Simulation summary

According to DFT-r2SCAN, Ba₂C₂Br (space group C2/c) has a formation energy per atom of -0.98 eV atom⁻¹.